| Formula | System | Theory | Result |
|---|---|---|---|
| GeH2(SiH3)-SiH3 cluster (model of SiGe) at the intermediate of its aqueous Ge-Si bond cleavage by water | 4 further explicit waters, in pure water, direct path with no adduct; at this point: with the bond broken and a new group on the center | ωB97M-V/SMD//B3LYP-D4 | IAO partial charge of the central Ge 0.61 e; q_IAO(leaving Si) -0.27 e |
| second intermediate in the aqueous cleavage of the Ge-Ge bond of Ge(GeH3)(OH)2-GeH3 (a cluster model of germanium) by HF2⁻ | 6 further explicit waters, etchant at 1 mol/L, associative path; at this point: with the bond broken and a new group on the center | ωB97M-V/SMD//B3LYP-D4 | IAO partial charge of the central Ge 1.39 e; q_IAO(leaving Ge) -0.36 e; Ge–F Wiberg index for the newly created bond 0.61 |
| the second intermediate in the aqueous cleavage of the Ge-Ge bond of Ge(OH)3-GeH3 (a cluster model of germanium) by acid hydrolysis with H3O⁺ | 3 further explicit waters, etchant at 1 mol/L, associative path; at this point: with the bond broken and a new group on the center | ωB97M-V/SMD//B3LYP-D4 | IAO partial charge of the central Ge 1.81 e; q_IAO(leaving Ge) -0.31 e |
| sixth transition state in the aqueous cleavage of the Ge-O bond of GeF3-OSi(OH)3 (a cluster model of a silicate of Ge) by H3PO4 | 3 further explicit waters, etchant at 1 mol/L, associative path; at this point: Ge-O breaks | ωB97M-V/SMD//B3LYP-D4 | IAO partial charge of the central Ge 1.88 e; q_IAO(leaving O) -0.92 e |